Simulation summary

When InSH (Pm) (-1% [001] uniaxial strain) is calculated with HSE06+D3, the length of lattice vector a is 3.868 Å, the b-axis lattice constant is 10.48 Å, the unit-cell parameter c is 3.831 Å, the mass density is 3.638 g/cm³, the average distance from each atom to its closest neighbor is 1.922 Å and the minimum first-shell distance around S is 2.510 Å.